PBEsol run on Si: the Si(001) surface with 1 C, 1 O and 1 H added, structure 9d1a51 finished: E − E_start = -1.24 eV
PBEsol run on HfO2: polar orthorhombic HfO2 with 1 Si added, and 1 Hf and 2 O removed, in charge state +2, structure 61a4fa finished: E − E_start = -0.42 eV